Computed values

atomic O adsorbed on Si-terminated Mo3Si(110) precovered with 17.0 O per nm² (1.35 nm² cell) was studied in rev-vdW-DF2 (remark: the surface itself rearranges; the layer rearranges into a lower form than its reference; an adsorbed state may be short-lived; the layer has a lower arrangement that the search missed; the search may have missed a lower arrangement of the layer; may include a further rebuilding of the surface), where its net QTAIM charge on the adsorbate equals -1.30 e, its change in work function due to adsorption equals 0.02 eV and its highest-frequency harmonic mode of the adsorbate equals 791 cm⁻¹. antipolar Pbca-Hf0.5Zr0.5O2 with 12.5% of the host cations replaced by europium and 3.12% of the oxygen sites left vacant to compensate (cell and ions relaxed to zero stress, single Hf14Zr14Eu4O62 SQS cell) was studied in DFT-r2SCAN (remark: not checked against measurements), where its relative energy (polar Pca2_1 phase = 0) equals 0.4 meV per formula unit. Within PBEsol on HSE06 geometries, the oxygen–lithium complex (O_N–Li_Al) in AlN (charge 0, spin 1/2, about Cs symmetry, nucleus: Al with 4 N at 1.87 to 1.91 Å, 1.89 Å from the atom with the most spin, mean of 2 alike) is found to have a ²⁷Al quadrupolar coupling constant of 5.11 MHz and a Voronoi spin population of the atom of -0.001 electrons. Within ωB97M-V/C-PCM//B3LYP-D4, the aqueous cleavage of the Ge-O bond of GeH(GeH3)2-OH (a cluster model of germanium) by OH⁻ (associative attack at 1 molar etchant, with 3 more water molecules included explicitly) (remark: this method missed its lab check) is found to have a reactant-complex free energy at 25 °C, referenced to the free reactants of 11.4 kJ/mol, a Gibbs free energy difference ΔG at 25 °C of transition state 1 (Ge-O formation accompanied by H transfer) with respect to the sum of the isolated reactants of 34.0 kJ/mol, a ΔG(INT) vs. separated reactants (adduct, 25 °C) of 23.3 kJ/mol, a G(TS2) − G(separated reactants) for Ge–O bond breaking with H transfer at 25 °C of 32.9 kJ/mol and a Gibbs free energy change from the separated reactants to the product complex at 25 °C of 12.8 kJ/mol. The vacancy–titanium complex (V_Si–Ti_Si) in 4H-SiC (at the h site of Si and the k site of Si, spin moment 3 μB in charge state -1 and 2 μB in charge state -2) was studied in DD-r²SCAN (remark: the same atoms are lower as another defect; the spin is unsure; such values missed their lab check), where its reorganization energy in charge state -1, from the optimized geometry of charge state -2 equals 0.37 eV, its Huang-Rhys parameter for charge state -1, from the relaxed geometry of charge state -2 equals 6.5, its ħΩ (charge -1, -1/-2 configuration coordinate) equals 49 meV, its reorganization energy in charge state -2, from the optimized geometry of charge state -1 equals 0.32 eV, its Huang-Rhys parameter for charge state -2, from the relaxed geometry of charge state -1 equals 5.6 and its ħΩ (charge -2, -1/-2 configuration coordinate) equals 47 meV. Within r²SCAN+rVV10, the reaction Sr-O + NH3 → Sr-NH2 + H-O of one molecule with one Sr-O bond in SrTiO3 (amorphous) (at one 2.61 Å bond picked for a low product, with the attacked Sr bonded to 8 O, and the leaving O to 1 Ti and 3 Sr at angles of 87°, 104° and 159° to the bond, before the molecule comes) (remark: a learned potential made the glass) is found to have a net Bader charge of the strontium atom under attack of 1.63 e and a Bader charge on the leaving O atom of -1.25 e. Within r²SCAN+rVV10//rev-vdW-DF2, the dissociation of adsorbed SiH3N(CH3)2 into adsorbed N(CH3)2 and SiH3 on Si-terminated NbSi2(10-12) with 6.5 preadsorbed Br atoms per nm² (1.53 nm² surface supercell) (remark: the same calculation in rev-vdW-DF2 missed its lab check on clean surfaces' barriers; the surface itself rearranges) is found to have an activation energy from the adsorbed reactant of 2.02 eV and an ETS relative to the gas-phase reactant of 1.61 eV. Within r²SCAN+rVV10, rock salt ZnO with La on 8.33% of the cation sites and compensating vacancies on 4.17% of the cation sites (stress-free, one quasi-random Zn42La4O48 cell) is found to have a V/N_cation of 20.71 Å³. Within HISS, a Si vacancy near the interface of Si2N2O on Si(001) (0.9 Å into the Si from interface 2, at a site bonded to 1 N + 1 O + 2 Si) (remark: one site in one model; its rebonding leaves an atom further out short of a bond; a broken-symmetry spin state; the same calculation in HSE06 missed its lab check) is found to have an effective Hubbard correlation energy U of the defect at charge +1 of 0.32 eV. An O atom (bonded to 2 In and 1 Zn; 2.91 Å from the defect) at an O vacancy with one H 3.2 Å away (charge -1; as H on metal; the missing O was bonded to 4 Zn; the metals nearest to the vacant site are Zn at 1.5 Å, Zn at 1.6 Å, Zn at 2.0 Å, Zn at 2.7 Å and Zn at 3.2 Å) in amorphous indium-zinc oxide (1:3 In:Zn) was studied in LAK on r²SCAN geometries (remark: such values missed their lab check; a learned potential made the glass; it may ionize in a larger cell; metals trap two of the electrons, and in HSE06 such forms are almost never as stable as charge +1), where its ¹⁷O C_Q equals 5.18 MHz. Within DFT-r2SCAN, an In atom (bonded to 5 O at 2.09 to 2.28 Å) in amorphous indium-gallium oxide (3:1 In:Ga) (undefected host, quenched structure no. 7) (remark: such values missed their lab check, which had only other elements; a learned potential made the glass) is found to have a ¹¹⁵In quadrupolar coupling constant C_Q of -206 MHz and an EFG tensor asymmetry of 0.53. Within PBEsol on rescaled r²SCAN geometries, carbon trapped by the boron vacancy in hexagonal TaB2 (P6/mmm) (remark: not checked against measurements; the real crystal is probably full of vacancies, unlike this ideal one) is found to have a log10 of the vacancy concentration per host atom required to trap 50% of the C at 100 °C of -35.0, a log10 of the vacancy concentration per host atom required to trap 50% of the C at 400 °C of -19.5 and a log10 of the vacancy concentration per host atom required to trap 50% of the C at 800 °C of -12.4.